DFT results

harmonic transition-state theory on optB88-vdW//rev-vdW-DF2 predicts that the decomposition of surface-bound BCl2 to surface-bound BCl and Cl on Ru(0001) with 23.6 coadsorbed B atoms per nm² (1.02 nm² cell) (remark: the same calculation in rev-vdW-DF2 missed its lab check on clean surfaces' barriers; the surface itself rearranges; the layer has a lower arrangement that the search missed; the barrier may be too high, as the path starts above the reactants' lowest state; the layer rearranges into a lower form than its reference; the search may have missed a lower arrangement of the layer) has a log10(k_rev/s⁻¹) at 300 °C, per site at unit coverages of 1.8.
optB88-vdW on rev-vdW-DF2 geometries gives an ordered monolayer of the carboxylic acid C19H38O2 (R-COOH → RCOO* + ½ H2, R = octadecyl) on bare Au(111) (4.58 molecules per nm², 1 per cell) (remark: not checked against measurements; without the herringbone reconstruction) a per-molecule reaction energy ΔEr (from the uncoated surface and gaseous reactant, ΔEr < 0 favorable) of -1.90 eV.
r²SCAN gives wurtzite GaN with Gd on 16.7% of the cation sites ((0001) film at 0% biaxial strain, one quasi-random Ga40Gd8N48 cell, uniform polarization reversal through the layered hexagonal structure) (remark: the same calculation in r2SCAN+rVV10 missed its lab check; real films switch at far lower fields) a forward intrinsic coercive field (maximum-slope estimate from the switching path) of 37.3 MV/cm and a theoretical intrinsic coercivity from the steepest slope of the polarization-reversal path, backward of 36.9 MV/cm.
r2SCAN+rVV10 gives polar orthorhombic (Pca21) HfO2 with Gd on 3.12% of the cation sites and Nb on 3.12% of the cation sites (stress-free, one quasi-random Hf30GdNbO64 cell) a density of 10.339 g/cm3 and an effective frequency of the polar phonons of 307 cm-1.
ωB97X-D3(BJ) predicts that gaseous GaMe2(OSiH3) (name: dimethyl(siloxo)gallium) has a distance from central Ga to ligand C of 1.952 Å, a gallium–oxygen distance of 1.804 Å, a C–Ga–C angle of 133 degrees, a minimum bond angle θ(C–Ga–O) of 112 degrees and a largest carbon–gallium–oxygen bond angle of 115 degrees.
rev-vdW-DF2 on r2SCAN+rVV10 geometries gives one He atom on free-standing graphene with a single C vacancy (in its physisorption well) a net spin moment of 1.86 μB.
r2SCAN+rVV10 gives a C atom (in a molecule with no bond to the surface; bonded to O and Ru; C-O 1.17 Å, C-Ru 1.86 Å) of intact adsorbed tricarbonyl(1,3-cyclohexadiene)ruthenium on amorphous SiO2 with a surface OH density of 4.1 nm⁻² (coverage 0.69 per nm²) (remark: one small patch, and a learned potential made the glass; the surface is metastable, as it has a lower form) a vertical distance above the highest heavy atom of the adsorbate-free surface of -0.2 Å.
r²SCAN predicts that an O atom (bonded to 3 In and 1 Zn at 1.97 to 2.33 Å) in amorphous InGaZnO_x (In/Ga/Zn molar ratio 1/1/2) (defect-free, quenched sample 4) (remark: such values missed their lab check; a learned potential made the glass) has a C_Q (e²qQ/h) of ¹⁷O of 1.85 MHz and an EFG asymmetry parameter η of 0.38.